We ran r2SCAN+rVV10 on t-phase ZrO2 (space group P42/nmc) with 12.5 cation% Gd and 12.5 cation% Nb (cell and ions relaxed to zero stress, single Zr24Gd4Nb4O64 SQS cell) and found that its average volume per cation is 34.27 Å^3.
When the loss of one H atom from adsorbed CH3N(CH)CH3 to the Al/Rh-terminated RhAl(110) surface, leaving CH3N(C)CH3* and H* is calculated with RPBE//rev-vdW-DF2, the activation barrier relative to the adsorbed reactant is 0.60 eV.
We ran DFT (r2SCAN) on substitutional P on an In site near the Al2O3/InP(001) interface with In-terminated InP (0.9 Å into the InP from interface 1, the upper cation-terminated (001) face of InP against Al2O3, at a site bonded to 3 O + 2 P, Fermi level at the VBM of InP, against black P and tetragonal In) (remark: one site in one model; a charge may be bound only by the small cell; not checked against measurements) and found that its formation energy of the -2 charge state is 4.95 eV.
We ran r2SCAN+rVV10 on the etch step (*O)2Si(OH)2 + HBr(g) → (*O)2SiBr(OH) + H2O(g) (HBr replacing OH) on SiO2(0001) (α-quartz) with a surface hydroxyl density of 9.7 nm⁻² in the form of geminal silanols (A = 1.44 nm² per surface cell) (remark: not checked against measurements) and found that its adsorption energy of the reactant in the initial state, negative when bound is -0.28 eV, its ΔE (separated reactants → separated products) is 0.56 eV, its final-state energy before desorption, relative to the separated reactants is 0.28 eV and its desorption energy of the product molecule is 0.28 eV.
We ran r2SCAN+rVV10 on a free-standing (100) film of 6 cation layers cut from non-polar orthorhombic (Pbcn) HfO2 (indexed on a 4.9 × 5.7 × 5.2 Å cell, at +3% biaxial strain, bare) (remark: not checked against measurements; the k-mesh can miss a band edge) and found that its IP (average of both sides) is 7.86 eV, its electron affinity χ (two-surface average) is 3.11 eV and its calculated VBM–CBM gap (counting any surface states) is 4.75 eV.
We ran a collision-limit estimate on PBE0-D3(BJ) on the gas-phase reaction SiF3(SMe) → SiF3 + SMe (remark: not checked against measurements) and found that its maximum possible log10 k∞ at 200 °C, k∞ in s⁻¹ is -23.0, its maximum possible log10 k∞ at 300 °C, k∞ in s⁻¹ is -15.8 and its maximum possible log10 k∞ at 400 °C, k∞ in s⁻¹ is -10.7.
We ran PBEsol + transition-state theory with r2SCAN vibrations on zirconium monosilicide (ZrSi) [Cmcm] (0.2 at.% Zr-rich) (remark: the same calculation in r2SCAN missed its lab check on diffusion in compounds; a lower path may exist) and found that its activation energy for net-transport (non-tracer) diffusion of whole formula units along the a axis at 300 °C is 4.40 eV, its lg(D_∥a/(cm²/s)) for net, non-tracer transport of complete formula units, T = 100 °C is -61.1, its lg(D_∥a/(cm²/s)) for net, non-tracer transport of complete formula units, T = 300 °C is -40.4 and its lg(D_∥a/(cm²/s)) for net, non-tracer transport of complete formula units, T = 400 °C is -34.6.
When HfCl4 adsorbed on a-InGaZnO4 with a surface OH coverage of 6.9 per nm² (surface cell area 1.16 nm², p = 10 Pa) is calculated with transition-state theory on HSE06-D3(BJ)//r2SCAN+rVV10 (remark: not checked against measurements; includes a rearrangement of the surface; one patch of a glass that a learned potential made; the adsorbed molecule has a nearly broken bond; the slab has a lower form), the common logarithm of the fraction of sites occupied by the intact molecule at equilibrium at 250 °C, disregarding reactions is 0.0.